Simulation summary

PBEsol, Reuss's bound at 300 K predicts that tetragonal Pd₂SnTh₂ [P4/mbm] has a Reuss bulk modulus at 300 K by PBEsol of 111.8 GPa.

PBEsol, Reuss's bound at 300 K predicts that Sc4Pt7Ga6 [Im-3m] has a Reuss bulk modulus at 300 K by PBEsol of 155 GPa.

PBEsol, Reuss's bound at 300 K predicts that tetragonal PbPdPt₇Ru [I4/mmm] has a Reuss bulk modulus at 300 K by PBEsol of 228.3 GPa.

PBEsol, Reuss's bound at 300 K predicts that rhombohedral EuHf₃LaN₅ [R3m] has a Reuss bulk modulus at 300 K by PBEsol of 197.4 GPa.

PBEsol, Reuss's bound at 300 K predicts that cubic ordered LiMg₀.₇₅Hg₀.₂₅As [P4̄3m] has a Reuss bulk modulus at 300 K by PBEsol of 46 GPa.

PBEsol, Reuss's bound at 300 K predicts that hexagonal BePt₃Sc₃Si₂ [P6̄2m] has a Reuss bulk modulus at 300 K by PBEsol of 154 GPa.

PBEsol, Reuss's bound at 300 K predicts that tetragonal Ba₄Bi₂O [I4mm] has a Reuss bulk modulus at 300 K by PBEsol of 30.6 GPa.

PBEsol, Reuss's bound at 300 K gives monoclinic Al₃LaPd₂ [C2/m] a Reuss bulk modulus at 300 K by PBEsol of 99.6 GPa.